Calculated properties

According to WC, orthorhombic disodium metasilicate (space group Cmc21) (+2% biaxial strain in the (010) plane) (remark: doubtful) has a directional harmonic mean hole mass ⟨1/mh*⟩⁻¹ of 3.270 m₀.